{"formula": "Sr4RhAg", "sg": "C2/c", "xc": "HSE06", "calculated bandgap [eV]": 0.00}
{"formula": "SrCuBiSe3(010) slab", "sg": "P2_1/m", "case": "6.1 Å thick film", "xc": "optB88-vdW", "electron affinity [eV]": 3.90}